First-principles data

| compound | space group | functional | shear modulus (VRH average) [GPa] | Hill Young's modulus EH [GPa] | Poisson's ratio (Voigt–Reuss–Hill average) | polycrystalline P-wave velocity [km s⁻¹] | transverse sound velocity vt of the polycrystalline aggregate [km s⁻¹] | Debye temperature derived from elastic moduli [K] |
|---|---|---|---|---|---|---|---|---|
| ordered ReSi0.5Ge0.5 | P21 | PET-OMAD-S (machine-learned potential) | 97.85 | 258.1 | 0.319 | 5.121 | 2.642 | 365.3 |